{"formula": "SiI2OCH(CH3)2 adsorbed on Si/Ti-terminated C54-TiSi2(131) (axes a < b < c)", "xc": "optB88-vdW//rev-vdW-DF2", "remark": "the same calculation in rev-vdW-DF2 missed its lab check; some starts fell apart, so it may be short-lived", "formation energy with gas-phase CH4, H2O, SiH4, HI and H2 molecules as reference [eV]": -3.07}
{"formula": "CH2C(C)NH2 adsorbed on the Co/Si termination of CoSi2(110)", "xc": "rev-vdW-DF2", "remark": "this method missed its lab check", "reaction energy to form it from the gases CH4, NH3 and H2 [eV]": 3.42}
{"formula": "NH2 coadsorbed with acac on Mo(321) (acac preadsorbed at 1.8 nm⁻²)", "case": "1.67 nm² cell, acac: acetylacetonate", "xc": "optB88-vdW//rev-vdW-DF2", "remark": "the same calculation in rev-vdW-DF2 missed its lab check on clean surfaces; the layer has a lower arrangement that the search missed", "energy of formation from NH3(g) and H2(g) [eV]": -1.70}
{"formula": "fluorine incorporated in place of oxygen in an amorphous oxide of In, Ga and Zn in the atomic ratio 1:4:1", "case": "site: O, original neighbors: Ga 1.82 Å, Ga 2.03 Å, Ga 2.18 Å, In 2.34 Å, Fermi level: CBM, reference states: ½F2 and ½O2", "xc": "HISS", "remark": "a learned potential made the glass; not checked against measurements; one site in one model", "formation energy at charge +1 [eV]": 0.19, "formation energy at charge -1 [eV]": 0.07}
{"formula": "SiH3SiH2 on Cl-precovered Rh(211) (5.6 Cl/nm²)", "case": "A = 1.07 nm²", "xc": "rev-vdW-DF2", "remark": "this method missed its lab check on clean surfaces; a bond is so stretched that an adsorbate may be little more than its pieces; an adsorbed state may be short-lived", "energy of formation from SiH4(g) and H2(g) [eV]": -1.86, "adsorption energy difference from the bare surface (positive if weaker) [eV]": 0.78}
{"formula": "O vacancy near the SiO2 interface on the polar faces of 4H-SiC (model 3)", "case": "3.8 Å into the amorphous SiO2 from interface 1, the Si face, (0001), of 4H-SiC against SiO2, at a site bonded to 2 Si, Fermi level at the VBM of 4H-SiC, against O2 molecules", "xc": "HSE06 hybrid DFT", "remark": "one site in one model; not checked against measurements", "formation energy of the defect with charge q = 0 [eV]": 5.61}
{"formula": "adsorbed CCHCHC on Pt(111)", "xc": "r²SCAN+rVV10//rev-vdW-DF2", "remark": "the same calculation in rev-vdW-DF2 missed its lab check", "energy of formation from CH4(g) and H2(g) [eV]": 4.60}
{"formula": "interstitial O near the interface of amorphous HfO2 on amorphous In3GaZn2O8", "case": "5.1 Å into the amorphous HfO2 from interface 1, bonded to 3 Hf + 1 O at charge +2, bonded to 3 Hf at charge -2, Fermi level at the VBM of amorphous In3GaZn2O8, against O2 molecules", "xc": "HSE06 hybrid DFT", "remark": "one site in one model; includes a wider rearrangement of the stack; the defect moves or rebonds away from this site; not checked against measurements", "formation energy of the defect with charge q = -2 [eV]": 3.01}
{"formula": "interstitial O in non-crystalline In-Ga oxide of metal ratio In:Ga = 2:1", "case": "site whose q = 0 relaxed structure is a peroxide, cation distances 2.07 Å (Ga), 2.31 Å (In) and 2.55 Å (In) for one O, 2.14 and 2.19 Å (both In) for the other, n-type limit with EF at the CBM, ½O2 reservoir", "xc": "HISS", "remark": "a learned potential made the glass; not checked against measurements, and a related check on crystals missed; a single hole may be bound too weakly; one site in one model", "formation energy at charge -1 [eV]": 0.09}
{"formula": "SiH2Cl adsorbed on Si-terminated tetragonal WSi2(112) precovered with 9.6 Si per nm²", "case": "1.24 nm² cell", "xc": "optB88-vdW//rev-vdW-DF2", "remark": "the same calculation in rev-vdW-DF2 missed its lab check on clean surfaces; the surface itself rearranges", "reaction energy to form it from the gases SiH4, HCl and H2 [eV]": -1.55, "adsorption energy difference from the bare surface (positive if weaker) [eV]": 0.21}
{"formula": "cyclo[CCCHCHCH] adsorbed on an Al/Cu-terminated θ-CuAl2(101) slab", "xc": "rev-vdW-DF2", "remark": "this method missed its lab check", "energy of formation from CH4(g) and H2(g) [eV]": 6.24}
{"formula": "atomic O adsorbed on Ru(0001) precovered with 1.9 (MeCp) per nm²", "case": "A = 1.59 nm²", "xc": "optB88-vdW//rev-vdW-DF2", "remark": "the same calculation in rev-vdW-DF2 missed its lab check on clean surfaces", "energy of formation from H2O(g) and H2(g) [eV]": -0.67}
{"formula": "CH3C(CH)CH3 adsorbed on Mo/Si-terminated tetragonal MoSi2(110)", "xc": "optB88-vdW//rev-vdW-DF2", "remark": "the same calculation in rev-vdW-DF2 missed its lab check", "energy of formation from CH4(g) and H2(g) [eV]": 2.59}
{"formula": "SiHI2 adsorbed on the PF3-precovered Si-terminated NiSi2(111) surface (1.7 PF3/nm²)", "case": "A = 1.15 nm²", "xc": "r²SCAN+rVV10//rev-vdW-DF2", "remark": "the same calculation in rev-vdW-DF2 missed its lab check on clean surfaces; an adsorbed state may be short-lived", "reaction energy to form it from the gases HI, SiH4 and H2 [eV]": -2.75, "adsorption energy difference from the bare surface (positive if weaker) [eV]": -0.15}
{"formula": "interstitial H atom near the interface of a HfO2 layer on Ge(001)", "case": "0.1 Å into the Ge from interface 2, the lower (001) face of Ge against HfO2, bonded to 1 O at charge +1, bonded to 1 O at charge -1, Fermi level at the VBM of Ge, against H2 molecules", "xc": "r2SCAN meta-GGA", "remark": "one site in one model; includes a wider rearrangement of the stack; the H stays a proton, with its electrons on the stack's own atoms; not checked against measurements", "formation energy of the defect with charge q = 0 [eV]": 0.11, "formation energy of the defect with charge q = -1 [eV]": 0.30}
{"formula": "an O vacancy near the interface of HfO2 on GaAs(110)", "case": "2.0 Å into the amorphous HfO2 from interface 1, the upper (110) face of GaAs against HfO2, at a site bonded to 3 Hf, Fermi level at the VBM of GaAs, against O2 molecules", "xc": "HISS", "remark": "one site in one model; not checked against measurements", "formation energy of the defect with charge q = +1 [eV]": 6.03, "formation energy of the defect with charge q = 0 [eV]": 6.70, "formation energy of the defect with charge q = -1 [eV]": 8.43, "formation energy of the defect with charge q = -2 [eV]": 9.52}
{"formula": "an O vacancy in amorphous In-La oxide (In:La = 5:1)", "case": "mean over sites, Fermi level at the conduction band minimum, against ½O2", "xc": "r2SCAN meta-GGA", "remark": "a learned potential made the glass; not checked against measurements; some of its traps are shallow in r2SCAN, and may ionise in a larger cell; at some sites another trap is over 1 eV lower", "formation energy at charge 0 [eV]": 3.93}
{"formula": "Ge vacancy near the SiO2/Si0.5Ge0.5(001) interface (Si0.5Ge0.5 strained to Si)", "case": "9.1 Å inside the Si0.5Ge0.5 at interface 2, a site bonded to 2 Ge and 2 Si, Fermi level at Si0.5Ge0.5 VBM, with Ge as reservoir", "xc": "r2SCAN meta-GGA", "remark": "one site in one model; a nearby site is lower; a lower state of another sort isn't counted; not converged with the cell's size; not checked against measurements", "formation energy of the defect with charge q = -2 [eV]": 3.56}
{"formula": "HfH(NH2)CpCl adsorbed on Hf/N-terminated HfN(100)", "xc": "optB88-vdW//rev-vdW-DF2", "remark": "the same calculation in rev-vdW-DF2 missed its lab check", "energy of formation from Hf(s), CH4(g), HCl(g), NH3(g) and H2(g) [eV]": -1.26}
{"formula": "C2 adsorbed on Al/Cu-terminated η2-CuAl(001) (axes b < c < a)", "xc": "rev-vdW-DF2", "remark": "this method missed its lab check", "energy of formation from CH4(g) and H2(g) [eV]": 4.08}
{"formula": "Ta(NH3)Cp2 adsorbed on N-terminated ε-TaN(10-11)", "xc": "optB88-vdW//rev-vdW-DF2", "remark": "the same calculation in rev-vdW-DF2 missed its lab check", "formation energy relative to Ta(s), CH4(g), NH3(g) and H2(g) [eV]": 7.33}
{"formula": "CH2 coadsorbed with acac on Ir(111) (acac preadsorbed at 3.1 nm⁻²)", "case": "1.61 nm² cell, acac: acetylacetonate", "xc": "r²SCAN+rVV10//rev-vdW-DF2", "remark": "the same calculation in rev-vdW-DF2 missed its lab check on clean surfaces; the layer rearranges into a lower form than its reference; the layer has a lower arrangement that the search missed; the search may have missed a lower arrangement of the layer", "energy of formation from CH4(g) and H2(g) [eV]": 0.88}
{"formula": "N on O's site near the interface of SiO2 on the polar faces of Al0.25Ga0.75N", "case": "1.2 Å into the amorphous SiO2 from interface 2, the N face, (000-1), of Al0.25Ga0.75N against SiO2, at a site bonded to 2 Si, Fermi level at the VBM of Al0.25Ga0.75N, against N2 molecules and O2 molecules", "xc": "r2SCAN meta-GGA", "remark": "one site in one model; not checked against measurements", "formation energy of the defect with charge q = 0 [eV]": 4.18, "formation energy of the defect with charge q = -1 [eV]": 5.55}
{"formula": "an O vacancy holding one H in amorphous In-Si-Zn oxide (In:Si:Zn = 3:1:2)", "case": "mean over sites, Fermi level at the conduction band minimum, against ½O2 and ½H2", "xc": "HSE06 (relaxed in HSE06)", "remark": "a learned potential made the glass; not checked against measurements; some of its traps are shallow in r2SCAN, and may ionise in a larger cell; at some sites another trap is over 1 eV lower", "formation energy at charge -1 [eV]": 4.16}
{"formula": "O vacancy near the interface of HfO2/SiO2 on the Si(001) substrate", "case": "2.8 Å into the amorphous HfO2 from interface 3, the second interface of SiO2 with HfO2, at a site bonded to 4 Hf, Fermi level at the VBM of Si, against O2 molecules", "xc": "HSE06 hybrid DFT", "remark": "one site in one model; the defect moves or rebonds away from this site; a lower structure may be missing; not checked against measurements", "formation energy of the defect with charge q = +2 [eV]": 4.75}
{"formula": "Mo_Si near the a-SiO2/monolayer MoS2 interface", "case": "5.3 Å into the amorphous SiO2 from interface 2, at a site bonded to 4 O, Fermi level at the VBM of monolayer MoS2, against bcc Mo and Si", "xc": "r²SCAN+rVV10", "remark": "one site in one model; not checked against measurements", "formation energy of the defect with charge q = +1 [eV]": 4.65, "formation energy of the defect with charge q = 0 [eV]": 5.18}
{"formula": "Al(CH3)2 adsorbed on the CO-precovered Al-terminated RuAl(100) surface (11.2 CO/nm²)", "case": "A = 1.07 nm²", "xc": "rev-vdW-DF2", "remark": "this method missed its lab check on clean surfaces; the layer rearranges into a higher form than its reference, and a lower one may exist; an adsorbed state may be short-lived", "formation energy referenced to solid Al and gas-phase CH4 and H2 [eV]": 2.17}
{"formula": "an As vacancy near the interface of pseudomorphic In0.5Ga0.5P on GaAs(001)", "case": "7.7 Å into the GaAs from interface 1, at a site bonded to 4 Ga, Fermi level at the VBM of GaAs, against grey As", "xc": "r2SCAN meta-GGA", "remark": "one site in one model; the defect moves or rebonds away from this site; not converged with the cell's size; not checked against measurements", "formation energy of the defect with charge q = -2 [eV]": 4.91, "formation energy of the defect with charge q = -3 [eV]": 5.42}
{"formula": "Ni(CH2CHCH2)Cp adsorbed on Al/Ni-terminated NiAl(110) precovered with 12.8 Al per nm²", "case": "A = 0.94 nm²", "xc": "rev-vdW-DF2", "remark": "this method missed its lab check on clean surfaces", "formation energy from gas-phase (allyl)(cyclopentadienyl)nickel [eV]": -1.95}
{"formula": "O interstitial in amorphous InGaZnO4 (cooling rate 3 K/ps)", "case": "at a site where it rests at charge 0 as a peroxide ion, with O bonded to Ga at 2.01 Å, In at 2.19 Å, In at 2.30 Å, and O bonded to Zn at 1.96 Å, In at 2.42 Å, Fermi level at the conduction band minimum, against ½O2", "xc": "DD-PBE0", "remark": "a learned potential made the glass; not checked against measurements, and a related check on crystals missed; a single hole may be bound too weakly; one site in one model", "formation energy at charge -1 [eV]": 0.05}
{"formula": "near-interface H interstitial at HfO2 on GaN(0001)", "case": "1.0 Å on the HfO2 side of interface 1 (Ga-face GaN(0001)/a-HfO2), bonded to 1 O at charge +1 and 2 Hf at charge -1, EF = VBM(GaN), reservoir: H2 molecules", "xc": "r2SCAN meta-GGA", "remark": "one site in one model; not converged with the cell's size; not checked against measurements", "formation energy of the defect with charge q = -1 [eV]": 2.37}
{"formula": "atomic H adsorbate on Si-terminated TaSi2(10-12) with a preadsorbed Si density of 7.9 per nm²", "case": "A = 1.53 nm²", "xc": "rev-vdW-DF2", "remark": "this method missed its lab check on clean surfaces", "formation energy referenced to gas-phase H2 [eV]": -0.08, "adsorption energy difference from the bare surface (positive if weaker) [eV]": 0.27}